Computed values

InAl3As4 [P-43m], Pb dopant on an In site, an ordered alloy by G0W0@r2SCAN + r2SCAN relaxation energies (remark: spin-orbit coupling matters here, and is left out; not converged with the cell's size; not checked against measurements) → charge-state transition level (0/+) referenced to the VBM 1.60 eV, charge-state transition level (-/0) referenced to the VBM 2.00 eV
monoclinic HfO2, interstitial Fe atom, net spin 4 μB at charge +2 and 3 μB at charge +1 by HSE06 hybrid DFT → charge-state transition level (+/2+) referenced to the VBM 3.46 eV, charge-state transition level (+/2+) under the CBM 2.26 eV
α-quartz GeO2 [P3_121], N dopant on an O site, net spin 1 μB at charge +2 and 2 μB at charge +1, in a metastable form at charge +1 by HISS (remark: it has rearranged away from the named sites; the same atoms are lower as another defect; this method missed its lab check) → charge-state transition level (+/2+) referenced to the VBM 3.32 eV, charge-state transition level (+/2+) under the CBM 3.59 eV
alpha-Al2O3 [R-3c], C on Al's site next to Ca on Al's site, in its lowest form at each charge by HSE06 hybrid DFT (remark: not checked against measurements) → charge-state transition level (-/0) referenced to the VBM 5.26 eV, pressure derivative of the (0/-1) level position above the valence-band maximum 8 meV/GPa, pressure dependence of the (0/-1) level depth below EC, d(EC − ET)/dP 43 meV/GPa
cubic Y2O3 [Ia-3], interstitial Co by DD-RSH-CAM (remark: a lower state may be missing; less sure for a partly filled d or f shell; an unsure finite-size correction; a charge may not be stable; the carriers may be the host's own; the host's gap may be too wide; this method missed its lab check) → charge-state transition level (4+/5+) referenced to the VBM 0.54 eV, charge-state transition level (4+/5+) under the CBM 6.54 eV
ScAl7N8 [Cm], interstitial Pd, an ordered alloy by r2SCAN with HSE06 band edges (remark: a lower state may be missing; not converged with the cell's size; less sure for a partly filled d or f shell; the host's gap may be too narrow) → charge-state transition level (0/+) referenced to the VBM 1.85 eV, charge-state transition level (0/+) under the CBM 3.49 eV
MgO, N dopant on an O site paired with a N dopant on an O site, in its lowest form at each charge by HSE06 hybrid DFT (remark: not checked against measurements) → charge-state transition level (-/2+) referenced to the VBM 2.31 eV, pressure derivative of the (+2/-1) level position above the valence-band maximum -15 meV/GPa, pressure dependence of the (+2/-1) level depth below EC, d(EC − ET)/dP 80 meV/GPa
AlN, Tc dopant on an Al site, net spin 5 μB at charge -1 and 4 μB at charge -2 by DD-r2SCAN → charge-state transition level (2-/-) referenced to the VBM 5.82 eV, charge-state transition level (2-/-) under the CBM 0.82 eV
ZnSe, Se monovacancy paired with a Se monovacancy, in its lowest form at each charge by DD-r2SCAN (remark: not checked against measurements) → charge-state transition level (0/2+) referenced to the VBM 1.61 eV, pressure derivative of the (+2/0) level position above the valence-band maximum -92 meV/GPa, pressure dependence of the (+2/0) level depth below EC, d(EC − ET)/dP 162 meV/GPa
Br on Se's site in free-standing monolayer InSe by rev-vdW-DF2 (remark: such values missed their lab check) → charge-state transition level (-/+) referenced to the VBM 1.43 eV, charge-state transition level (-/+) under the CBM 0.03 eV, (+1/-1) charge transition level relative to the vacuum level -4.72 eV
GaAlSb2 [P-4m2], Ni dopant on an Al site, an ordered alloy by HSE06 hybrid DFT (remark: spin-orbit coupling matters here, and is left out; may be too deep; less sure for a partly filled d or f shell; a charge may not be stable; this method missed its lab check) → charge-state transition level (2-/-) referenced to the VBM 0.85 eV, charge-state transition level (2-/-) under the CBM 0.24 eV
added molybdenum atom in densified amorphous SiO2, mean over cells' lowest sites by r2SCAN meta-GGA (remark: not checked against measurements; the glass is a bond-switching model) → charge-state transition level (2+/3+) referenced to the VBM 1.28 eV, charge-state transition level (+/2+) referenced to the VBM 2.69 eV, charge-state transition level (0/+) referenced to the VBM 3.62 eV
GaN, N monovacancy paired with a Mn dopant on a Ga site, net spin 4 μB at charge +1 and 5 μB at charge 0, in a metastable form at charge +1 by HISS (remark: this method missed its lab check) → charge-state transition level (0/+) referenced to the VBM 0.93 eV, charge-state transition level (0/+) under the CBM 3.13 eV
GaAl7N8 [Cm], Ir dopant on an Al site, an ordered alloy, on the 4b site with 4 N neighbours at a mean 1.89 Å by DD-RSH-CAM (remark: spin-orbit coupling matters here, and is left out; less sure for a partly filled d or f shell) → charge-state transition level (2-/-) referenced to the VBM 5.10 eV, charge-state transition level (2-/-) under the CBM 0.88 eV, charge-state transition level (3-/2-) referenced to the VBM 5.64 eV, charge-state transition level (3-/2-) under the CBM 0.35 eV
sinoite (Si2N2O), O monovacancy paired with a B dopant on a Si site, in its lowest form at each charge by r2SCAN meta-GGA (remark: not checked against measurements) → charge-state transition level (-/0) referenced to the VBM 3.28 eV, pressure derivative of the (0/-1) level position above the valence-band maximum 9 meV/GPa, pressure dependence of the (0/-1) level depth below EC, d(EC − ET)/dP 58 meV/GPa
Mg3CdTe4 [P-43m], interstitial Al atom, an ordered alloy by r2SCAN+rVV10 with HSE06 band edges (remark: a lower state may be missing; spin-orbit coupling matters here, and is left out; an unsure finite-size correction; the host's gap may be too narrow) → charge-state transition level (+/3+) referenced to the VBM 1.14 eV, charge-state transition level (+/3+) under the CBM 1.61 eV
zinc-blende BP [F-43m], Li dopant on a B site by r2SCAN with HSE06 band edges → charge-state transition level (0/+) referenced to the VBM 0.42 eV, charge-state transition level (0/+) under the CBM 1.54 eV, charge-state transition level (-/0) referenced to the VBM 0.78 eV, charge-state transition level (-/0) under the CBM 1.18 eV, charge-state transition level (2-/-) referenced to the VBM 1.38 eV, charge-state transition level (2-/-) under the CBM 0.58 eV
4H-SiC [P6_3mc], Mg dopant on a Si site paired with a Ga dopant on a Si site, in its lowest form at each charge by DD-r2SCAN (remark: the spin is unsure; not checked against measurements) → charge-state transition level (-/0) referenced to the VBM 0.80 eV, pressure derivative of the (0/-1) level position above the valence-band maximum 1 meV/GPa, pressure dependence of the (0/-1) level depth below EC, d(EC − ET)/dP 2 meV/GPa
ZrSiO4 [I4_1/amd], Fe dopant on a Si site by r2SCAN with HSE06 band edges (remark: less sure for a partly filled d or f shell; the host's gap may be too narrow; this method missed its lab check) → charge-state transition level (2-/-) referenced to the VBM 5.14 eV, charge-state transition level (2-/-) under the CBM 1.31 eV
rhombohedral BaTiO3 [R3m], Sr on Ti's site by r2SCAN with HSE06 band edges (remark: the host's gap is unsure; the carriers probably lie mostly on the host's atoms) → charge-state transition level (2-/0) referenced to the VBM 0.89 eV, charge-state transition level (2-/0) under the CBM 3.07 eV
rutile TiO2 [P4_2/mnm], Ru dopant on a Ti site, net spin 2 μB at charge 0 and 1 μB at charge -1 by HISS (remark: depends on the cell's size; this method missed its lab check) → charge-state transition level (-/0) referenced to the VBM 2.57 eV, charge-state transition level (-/0) under the CBM 1.59 eV
wurtzite BeO, Nb dopant on a Be site by HSE06 hybrid DFT (remark: less sure for a partly filled d or f shell; the host's gap may be too narrow) → charge-state transition level (2+/3+) referenced to the VBM 2.47 eV, charge-state transition level (2+/3+) under the CBM 7.10 eV, charge-state transition level (+/2+) referenced to the VBM 3.66 eV, charge-state transition level (+/2+) under the CBM 5.91 eV, charge-state transition level (0/+) referenced to the VBM 6.35 eV, charge-state transition level (0/+) under the CBM 3.21 eV
wurtzite ZnO [P63mc], Ir on Zn's site, in its lowest form at each charge by DD-r2SCAN (remark: not checked against measurements) → charge-state transition level (2+/3+) referenced to the VBM 0.89 eV, pressure derivative of the (+3/+2) level position above the valence-band maximum -37 meV/GPa, pressure dependence of the (+3/+2) level depth below EC, d(EC − ET)/dP 52 meV/GPa
diamond (C), substitutional Re impurity, net spin 2 μB at charge +1 and 1 μB at charge 0 by HISS (remark: this method missed its lab check) → charge-state transition level (0/+) referenced to the VBM 1.93 eV, charge-state transition level (0/+) under the CBM 4.09 eV